- orthorhombic WOs2Ir in Cmcm: HSE06 calculated bandgap energy 0.00 eV
- trigonal Al4Si4C7 in P-3m1, (0001) surface plane: r2SCAN E_vac − E_VBM 3.20 eV